First-principles data

r2SCAN+rVV10 on rescaled rev-vdW-DF2 geometries gives inward P transport at the tetragonal MoSi2(110) surface terminated by both Mo and Si (P coverage 1.9 nm⁻², inward, lowest-energy surface site → lowest-energy site at 2.15–4.3 Å depth) (remark: not checked against measurements; a lower route may have been missed; the saddle leads to a state with a displaced host atom) an overall ΔE‡ (no ZPE correction) of 7.54 eV.
DFT (r2SCAN) predicts that a Zn atom (bonded to 3 O; to 4 O without the defect; 1.71 Å from the defect) at an O vacancy holding one H (charge -1; as H on metal; the missing O was bonded to 1 In, 2 Ga and 1 Zn; nearest metals Ga at 1.5 Å, Zn at 1.7 Å, In at 2.4 Å, Ga at 2.5 Å and Ga at 2.9 Å) in amorphous InGaZnO4 (remark: such values missed their lab check; a learned potential made the glass; it may ionize in a larger cell; metals trap two of the electrons, and in HSE06 such forms are almost never as stable as charge +1) has a nuclear quadrupole coupling constant C_Q of ⁶⁷Zn of 20.3 MHz and an asymmetry ηQ of the quadrupole coupling tensor of 0.27.
r2SCAN on r2SCAN+rVV10 geometries predicts that intact adsorbed CHF3 on bare, unpassivated (101) surface of the anatase polymorph of TiO2 (areal coverage of 0.86 per square nanometer) has an adsorbate-induced vacuum level shift relative to the adsorbate-free surface of 0.10 eV.
r2SCAN+rVV10 gives the etch step (*Si)2(*SiH)Si(NH2) + HF(g) + HF(g) → (*Si)2(*SiH)SiF + HF(g) + NH3(g) (HF replacing NH2, with a second HF as the proton's relay) on (100) face of silicon in the 2×1 reconstruction, with each dimer passivated by one NH2 and one H and NH2 confined to one side of the row (simulation box with 1.18 nm² in-plane area) (remark: not checked against measurements) a co-adsorption energy of the two reactant molecules (negative if bound) of -1.70 eV, a reaction energy from separated reactants to separated products of -0.84 eV, an energy of reaction from infinitely separated reactants to surface-bound products prior to desorption of -1.52 eV and an energy cost of releasing both volatile products from the surface into the gas phase of 0.68 eV.